According to DFT (r2SCAN), Al₂PSb (P3m1, #156) has a computed VBM–CBM gap of 0.71 eV. According to BEEF-vdW, PtSSe (P3m1, #156) (at 6 GPa) has a computed VBM–CBM gap of 0.00 eV. At the DD-RSH-CAM level, AgInAt₄ (I-4, #82) shows a computed VBM–CBM gap of 2.79 eV. At the GW (G0W0@r²SCAN) level, MgVPO₂F₈ (Cm, #8) shows a computed VBM–CBM gap of 6.81 eV. At the M06-SX level, Cs₂H₂FCl₃ (Fmm2, #42) (+2.4% uniaxial strain along [100], other dimensions held) shows a computed VBM–CBM gap of 6.04 eV. According to HSE12+SOC, Cu₂MgSiS₂Te₂ (Fmm2, #42) has a computed VBM–CBM gap of 1.70 eV. At the evGW@r²SCAN level, BaBi₂S₂O₄ (C2, #5) shows a computed VBM–CBM gap of 2.59 eV. At the hybrid DFT (HSE06) level, CaCd₅ (P6/mmm, #191) (on the lattice of CaAu5) shows a computed VBM–CBM gap of 0.00 eV. According to revTPSS, cobalt monoboride (Cmcm, #63) has a computed VBM–CBM gap of 0.00 eV. When CoB (Pnma) is measured, the band gap is 0 eV (a metal, no gap). At the DFT (PBEsol) level, PdPt₂Cu (P4/mmm, #123) shows a computed VBM–CBM gap of 0.00 eV. According to DFT (r2SCAN), Sn₄Ge₂Si₃C₃ (P1, #1) has a computed VBM–CBM gap of 0.00 eV. At the hybrid DFT (HSE06) level, CdZn₃Te₄ (R3m, #160) shows a computed VBM–CBM gap of 1.83 eV.